Formula; Space group; Theory; Result
Zr6VIr5; #65; DFT-r2SCAN; "minimum zirconium–iridium bond distance d_min 2.83 Å; minimum zirconium–vanadium bond distance d_min 2.84 Å"
triiron tetraselenide; #80; DFT-r2SCAN; minimum iron–selenium bond distance d_min 2.36 Å
NpSb2O6; #12; r²SCAN+rVV10; "minimum neptunium–oxygen bond distance d_min 1.79 Å; minimum antimony–oxygen bond distance d_min 1.96 Å"
double perovskite Sr2CoNbO6; #225; r²SCAN+U; "minimum cobalt–oxygen bond distance d_min 1.91 Å; minimum niobium–oxygen bond distance d_min 1.97 Å; minimum strontium–oxygen bond distance d_min 2.75 Å"